First-principles data

Calculations on a neutral sulfur vacancy in shandite Ni₃Sn₂S₂ (28-atom cell, μi = μi(pure element)) with optB88-vdW (remark: doubtful: it includes the strain energy of another functional's geometry) yield a defect formation enthalpy ΔHf of 2.5 eV.
Calculations on an ordered Cd₀.₅Hg₀.₅Se(112̄0) slab (No. 156) (8.8 Å thick film) with PBE+D3(BJ) yield an ionization potential of 5.7 eV.